DFT results

rVV10 run on C4H4I2ZnN2 in Imma, at 1.5 GPa finished: electron band mass = 1.15 m0
r²SCAN+D3(BJ) run on C6H4ClNO2 in P1, at 2 GPa finished: electron band mass = 2.71 m0
MS2 run on Ca3Nb2O8 in R-3m finished: electron band mass = 0.46 m0
HSE06+D3 run on C5FeO5 in C2/c, at 6 GPa finished: electron band mass = 2.96 m0
r²SCAN run on Al4CO4 in Cmc21, (001) plane strained biaxially by +2%, remaining dimensions unchanged finished: electron band mass = 0.38 m0
GGA-PBEsol run on CdAl4P4S in R3m finished: electron band mass = 0.35 m0
GGA-PBEsol run on 21R-SiC, applied [1-100]–[11-20] shear of +6.75% finished: electron band mass = 0.40 m0 [lab value: unstrained SiC (alpha, wurtzite, P63mc): electron mass 0.6 m_e (300 K)]
GGA-PBEsol run on HHgOF in Pmn21 (remark: doubtful: the gap is so narrow that the bands may be inverted) finished: electron band mass = 0.46 m0